Simulation summary

Calculations on BaPdGa6 [P4/mmm] with MS2 (remark: doubtful: it includes the strain energy of another functional's geometry) yield an E_form of -0.5 eV atom⁻¹.
Calculations on NbRh [P4/mmm, no. 123] with TM yield an E_form of -0.4 eV atom⁻¹.
With RPA@r2SCAN, we obtain for AgAsF4 [P4/mmm] an E_form of -1.5 eV atom⁻¹.
Calculations on La2Pd2Au3 [C2/m] with r²SCAN yield an E_form of -0.8 eV atom⁻¹.
Calculations on Hf2Ti4PtSb [Pm, no. 6] with AM05 (remark: doubtful: it includes the strain energy of another functional's geometry) yield an E_form of -0.5 eV atom⁻¹.
Calculations on AgCuGa2Te3Se [P1, no. 1] (P1 order with 50% unlike pairs) with r²SCAN yield an E_form of -0.3 eV atom⁻¹.
Calculations on ordered CaSe0.1S0.1Te0.8 [C222, no. 21] with PET-OMat-S (machine-learned potential) (remark: doubtful: it relaxed to a cell whose proportions differ from the given one's by over 8%) yield an E_form of -1.5 eV atom⁻¹.
Calculations on Nb4ReMo [Cmmm, no. 65] with r²SCAN yield an E_form of -0.2 eV atom⁻¹.
With DFT-LDA, we obtain for Cs2TeO2F4 [I4/mmm, no. 139] (remark: doubtful: it includes the strain energy of another functional's geometry) an E_form of -2.3 eV atom⁻¹.
Calculations on Hg3Zn2Te5 [R3m] with r²SCAN yield an E_form of -0.3 eV atom⁻¹.
Calculations on Au5AsS4 [P-1, no. 2] with optPBE-vdW (remark: doubtful: it includes the strain energy of another functional's geometry) yield an E_form of 0.0 eV atom⁻¹.
Calculations on PtAg3 [I4/mmm, no. 139] with r²SCAN yield an E_form of 0.0 eV atom⁻¹.